DFT results

[r²SCAN+rVV10 with HSE06 band edges] monolayer PbI2 contacted by AuIn2(111) (remark: this method failed a lab check: a barrier's change between two contacts, against spectra): hole Schottky barrier = 2.607 eV
[r²SCAN with HSE06 band edges] Ag3Mg deposited on a-ZrO2 (remark: a learned potential made the glass; doubtful): hole Schottky barrier = 4.283 eV